Calculated properties

ωB97M-V//ωB97X-D3(BJ) run on gaseous SiF(OMe)2, name: fluorodimethoxosilicon finished: Si 3s character of the orbital vacated on vertical ionization = 31 %, Si 3p character of the orbital vacated on vertical ionization = 29 %, O 2p character of the orbital vacated on vertical ionization = 22 %, F 2p character of the orbital vacated on vertical ionization = 6 %, residual weight of the vertically ionized orbital after projecting out the occupied free-atom shells = 6 %, r.m.s. radius of the orbital that loses an electron on vertical ionisation = 1.6 Å